crystal, case, method, remark, bonded Si–H distance [Å], min. Si-Si bond distance [Å], d_max(Si–Si) [Å], interatomic distance of the Si-C bond (substrate to adsorbate) [Å]
2×1-reconstructed Si(100) slab with both atoms of every dimer singly H-terminated, "surface Si atom (bonded to H and 2 Si, and to C of the adsorbate; 0.1 Å above the adsorbate-free surface's top heavy atom) beside reacted EtCOOH (inserted into a surface Si-Si bond), coverage 0.85 per nm²", r2SCAN+rVV10, other products may be lower, 1.50, 2.34, 2.36, 1.95